At the r²SCAN level, SrGa2SnO6 (space group R-3) shows a mean on site force constant (Sr) of 109 N/m, a mean on site force constant (Ga) of 279 N/m, a mean on site force constant (Sn) of 455 N/m and a mean on site force constant (O) of 210 N/m.
According to r²SCAN, CaCN2 (space group R-3m) has a mean on site force constant (Ca) of 124 N/m, a mean on site force constant (C) of 873 N/m and a mean on site force constant (N) of 493 N/m.
According to r²SCAN, La2B8O15 (space group P2/c) has a mean on site force constant (La) of 181 N/m, a mean on site force constant (B) of 505 N/m and a mean on site force constant (O) of 402 N/m.
According to r²SCAN, YRh3B2 (space group P6/mmm) has a mean on site force constant (Y) of 103 N/m, a mean on site force constant (Rh) of 199 N/m and a mean on site force constant (B) of 127 N/m.
According to r²SCAN, SrPbGeO4 (space group P212121) has a mean on site force constant (Sr) of 112 N/m, a mean on site force constant (Pb) of 132 N/m, a mean on site force constant (Ge) of 570 N/m and a mean on site force constant (O) of 203 N/m.
According to r²SCAN, zinc-blende BeS (space group F-43m) has a mean on site force constant (Be) of 148 N/m and a mean on site force constant (S) of 199 N/m.
According to r²SCAN, LaTiGe3 (space group P63/mmc) has a mean on site force constant (La) of 100 N/m, a mean on site force constant (Ti) of 171 N/m and a mean on site force constant (Ge) of 122 N/m.
According to r²SCAN, Ag6GeO4(SO4) (space group I41/amd) has a mean on site force constant (Ag) of 90 N/m, a mean on site force constant (Ge) of 528 N/m, a mean on site force constant (S) of 1112 N/m and a mean on site force constant (O) of 273 N/m.
According to r²SCAN, Sr3P6O6N8 (space group P-3) has a mean on site force constant (Sr) of 78 N/m, a mean on site force constant (P) of 862 N/m, a mean on site force constant (O) of 322 N/m and a mean on site force constant (N) of 477 N/m.
At the r²SCAN level, Mn3TiS6 (space group R3) shows a mean on site force constant (Mn) of 107 N/m, a mean on site force constant (Ti) of 107 N/m and a mean on site force constant (S) of 101 N/m.
At the r²SCAN level, Y2MnScS6 (space group P21/c) shows a mean on site force constant (Y) of 112 N/m, a mean on site force constant (Mn) of 135 N/m, a mean on site force constant (Sc) of 141 N/m and a mean on site force constant (S) of 113 N/m.
According to r²SCAN+U, ZrVF6 (space group Fm-3m) has a mean on site force constant (Zr) of 485 N/m, a mean on site force constant (V) of 255 N/m and a mean on site force constant (F) of 127 N/m.
At the r²SCAN level, LaBiSnO6 (space group P-31c) shows a mean on site force constant (La) of 138 N/m, a mean on site force constant (Bi) of 491 N/m, a mean on site force constant (Sn) of 414 N/m and a mean on site force constant (O) of 181 N/m.
According to r²SCAN, SrCaAl4O8 (space group Imm2) has a mean on site force constant (Sr) of 71 N/m, a mean on site force constant (Ca) of 125 N/m, a mean on site force constant (Al) of 479 N/m and a mean on site force constant (O) of 275 N/m.
At the r²SCAN+rVV10 level, BaSrZnP2 (space group Cmc21) shows a mean on site force constant (Ba) of 70 N/m, a mean on site force constant (Sr) of 100 N/m, a mean on site force constant (Zn) of 66 N/m and a mean on site force constant (P) of 99 N/m.
At the r²SCAN level, K2Cu3US5 (space group Cmcm) shows a mean on site force constant (K) of 30 N/m, a mean on site force constant (Cu) of 61 N/m, a mean on site force constant (U) of 231 N/m and a mean on site force constant (S) of 107 N/m.
According to r²SCAN, Cu4CrSe4 (space group I-42m) has a mean on site force constant (Cu) of 70 N/m, a mean on site force constant (Cr) of 147 N/m and a mean on site force constant (Se) of 126 N/m.
At the r²SCAN level, HfTa3C4 (space group Pm-3m) shows a mean on site force constant (Hf) of 336 N/m, a mean on site force constant (Ta) of 216 N/m and a mean on site force constant (C) of 252 N/m.
According to r²SCAN, Y2Zn17 (space group R-3m) has a mean on site force constant (Y) of 98 N/m and a mean on site force constant (Zn) of 88 N/m.
According to r²SCAN, SrSiTeO6 (space group P312) has a mean on site force constant (Sr) of 108 N/m, a mean on site force constant (Si) of 456 N/m, a mean on site force constant (Te) of 823 N/m and a mean on site force constant (O) of 279 N/m.
According to r²SCAN, La2Co2AlC (space group Immm) has a mean on site force constant (La) of 80 N/m, a mean on site force constant (Co) of 165 N/m, a mean on site force constant (Al) of 111 N/m and a mean on site force constant (C) of 229 N/m.
According to r²SCAN+rVV10, Sb8Te9 (space group R-3m) has a mean on site force constant (Sb) of 72 N/m and a mean on site force constant (Te) of 65 N/m.
According to r²SCAN, NaPrO2 (space group I41/amd) has a mean on site force constant (Na) of 52 N/m, a mean on site force constant (Pr) of 221 N/m and a mean on site force constant (O) of 120 N/m.
According to r²SCAN, SrAg2O4 (space group I41/a) has a mean on site force constant (Ag) of 389 N/m, a mean on site force constant (Sr) of 106 N/m and a mean on site force constant (O) of 189 N/m.